compound & space group & case & functional & remark & result \\
\hline
LiRuF$_{6}$ & R-3 & - & LDA & doubtful: it includes the strain energy of another functional's geometry & formation energy from the elements -2.27 eV/atom \\
Ni3CuPt2 & C2/m & - & SevenNet-0 (machine-learned potential) & - & bulk elastic modulus 209 GPa \\
Al$_{4}$SnSiTe$_{2}$ & I-4 & - & PBEsol & doubtful & ⟨ε$_{∞}$⟩ 12.45; static refractive index n(0) averaged over directions 3.528 \\
B3PAsSb & Imm2 & - & PET-OMat-S (machine-learned potential) & - & lowest optical-branch frequency at the BZ center (negative for an imaginary mode) 139.5 1/cm \\
ScTaN$_{2}$O & Ima2 & - & optB86b-vdW & - & hole effective mass m$_{h}$* harmonically averaged over directions 0.395 mₑ \\
In$_{2}$GaAlP$_{4}$ & P3m1 & under 6 GPa & PBEsol & - & lowest optical-branch frequency at the BZ center (negative for an imaginary mode) 35.95 1/cm \\
SrCaHgGe & I-4m2 & - & MACE-MPA-0 (machine-learned potential) & - & ω$_{max}$(Γ) of the simulation cell 152.8 1/cm \\
CaMgLuWO$_{6}$ & Cm & at the lattice parameters of CaMgScWO$_{6}$ & r2SCAN & - & avg. NN distance r$_{NN}$ 1.996 Å; average distance from the Lu site to its 6 nearest neighbors 2.151 Å \\
ZnSiN2 & I-42d & +3% biaxial strain in the (110) plane & PET-MAD-S 1.6 (machine-learned potential) & without LO-TO splitting & highest Γ-point phonon frequency 842 1/cm \\
Pt$_{2}$Ni$_{2}$CuRu$_{3}$ & Fmmm & - & r2SCAN & - & density of states within about 0.4 eV of the Fermi energy 1.354 states/eV per atom; ω$_{max}$(Γ) of the simulation cell 263.3 1/cm; alloy formation enthalpy from the P4/mmm parent compounds PtNiCu$_{2}$ and PtNiRu$_{2}$ 46.61 meV atom⁻¹ \\
MgCd$_{4}$Se$_{2}$Te$_{3}$ & R3m & under 2 GPa & r2SCAN & without LO-TO splitting & highest Γ-point phonon frequency 289 1/cm \\
Al$_{3}$PSb$_{2}$ & Imm2 & - & r2SCAN & - & lattice constant a 4.198 Å; b 12.60 Å; lattice constant c 5.934 Å; ρ$_{calc}$ 3.760 g/cm³; avg. NN distance r$_{NN}$ 2.479 Å; d$_{min}$(Sb–first shell) 2.644 Å \\